Simulation summary

1. TiNaCl₅ (space group P1), non-spin-polarized: r2SCAN+U ΔHf -1.80 eV per atom
2. MnLi₂F₅ (space group C2/c): r2SCAN+U net magnetization 0.00 Bohr magnetons per atom
3. Cu₅Li₂S₅ (space group P3m1): r2SCAN atomic volume 15.7 A^3/atom
4. Co₃GdB₂ (space group P6/mmm): r2SCAN shear modulus of elasticity 133.2 GPa, modulus of elasticity in tension 328 GPa